Computed values

## MgZrPd in P31m, neutral Pd vacancy (6-fold site), 27-atom cell, from the pure elements
DFT-PBEsol results
formation energy: 1.25 eV